DFT results

BiPd2Ca2 [Immm, orthorhombic] by r²SCAN -> stiffness coefficient c44 14.4 GPa, stiffness coefficient c55 20.0 GPa, stiffness coefficient c66 35.8 GPa
Sc4CoCu2Ga [R-3m] by r²SCAN -> stiffness coefficient c11 161 GPa, stiffness coefficient c12 67.6 GPa, stiffness coefficient c13 46.7 GPa, stiffness coefficient c33 165 GPa, stiffness coefficient c44 48.0 GPa, stiffness coefficient c14 -14.6 GPa
Cu4YbBa2O8 [Cmmm, orthorhombic] by r²SCAN -> stiffness coefficient c44 17.2 GPa, stiffness coefficient c55 83.9 GPa, stiffness coefficient c66 58.2 GPa
Al2V5 [C2/m, monoclinic] by r²SCAN -> stiffness coefficient c44 113 GPa, stiffness coefficient c55 78.9 GPa, stiffness coefficient c66 110 GPa, stiffness coefficient c15 4.5 GPa, stiffness coefficient c25 6.5 GPa, stiffness coefficient c35 -9.0 GPa
In2RhSc6 [P-62m, hexagonal] by r²SCAN -> stiffness coefficient c11 118 GPa, stiffness coefficient c12 54.2 GPa, stiffness coefficient c13 52.5 GPa, stiffness coefficient c33 108 GPa, stiffness coefficient c44 45.9 GPa
Cu2AgCl6 [P-1, triclinic] by r2SCAN+rVV10 -> stiffness coefficient c44 17.5 GPa, stiffness coefficient c55 9.5 GPa, stiffness coefficient c66 16.6 GPa, stiffness coefficient c14 3.1 GPa, stiffness coefficient c15 0.2 GPa, stiffness coefficient c16 3.3 GPa
K2Fe(SO4)2·2H2O [P-1, triclinic] by r2SCAN+U -> stiffness coefficient c11 98.4 GPa, stiffness coefficient c12 35.5 GPa, stiffness coefficient c13 22.0 GPa, stiffness coefficient c22 49.8 GPa, stiffness coefficient c23 16.0 GPa, stiffness coefficient c33 59.8 GPa
C14H12BrNO [P-1] by r2SCAN+rVV10 -> stiffness coefficient c11 19.5 GPa, stiffness coefficient c12 9.5 GPa, stiffness coefficient c13 7.7 GPa, stiffness coefficient c22 16.8 GPa, stiffness coefficient c23 4.8 GPa, stiffness coefficient c33 43.6 GPa
CuIr8 [I4/mmm, tetragonal] by r²SCAN -> stiffness coefficient c11 596 GPa, stiffness coefficient c12 192 GPa, stiffness coefficient c13 236 GPa, stiffness coefficient c33 559 GPa, stiffness coefficient c44 206 GPa, stiffness coefficient c66 142 GPa
NiAs-type LaI by r2SCAN+rVV10 -> stiffness coefficient c11 82.6 GPa, stiffness coefficient c12 27.0 GPa, stiffness coefficient c13 31.6 GPa, stiffness coefficient c33 85.8 GPa, stiffness coefficient c44 48.2 GPa
C13H14O3 [P-1, triclinic] by r2SCAN+rVV10 -> stiffness coefficient c44 6.4 GPa, stiffness coefficient c55 8.4 GPa, stiffness coefficient c66 6.3 GPa, stiffness coefficient c14 -0.3 GPa, stiffness coefficient c15 -1.5 GPa, stiffness coefficient c16 0.0 GPa
Al2In3La2 [C2/m, monoclinic] by r²SCAN -> stiffness coefficient c44 39.1 GPa, stiffness coefficient c55 30.2 GPa, stiffness coefficient c66 52.4 GPa, stiffness coefficient c15 -4.1 GPa, stiffness coefficient c25 -9.4 GPa, stiffness coefficient c35 -0.6 GPa